{"formula": "P42/nmc tetragonal HfO2, Y on 6.25% of cation sites, compensating O vacancies on 1.56% of O sites", "case": "polar-phase (111) in-plane lattice, ε∥ = 0%, this phase in its lowest-energy epitaxial orientation, single quasirandom Hf30Y2O63 supercell", "xc": "HSE06 on r²SCAN+rVV10 geometries", "remark": "not checked against measurements", "highest occupied electronic level measured from that of the polar Pca2_1 film, with energies lined up at the anions [eV]": -0.05, "anion-aligned conduction band edge, with the polar Pca21 film's conduction band edge as zero [eV]": 1.11}
{"formula": "P42/nmc tetragonal ZrO2, Gd on 12.5% of cation sites, compensating O vacancies on 3.12% of O sites", "case": "polar-phase (111) in-plane lattice, ε∥ = +2%, this phase in its lowest-energy epitaxial orientation, single quasirandom Zr28Gd4O62 supercell", "xc": "HSE06 on r²SCAN+rVV10 geometries", "remark": "not checked against measurements; the polar phase is strongly distorted; a more distorted form of the stress-free polar phase is lower; the tetragonal cell is distorted, and is tetragonal only on average; 4f levels left out", "highest occupied electronic level measured from that of the polar Pca2_1 film, with energies lined up at the anions [eV]": -0.08, "anion-aligned conduction band edge, with the polar Pca21 film's conduction band edge as zero [eV]": 0.34}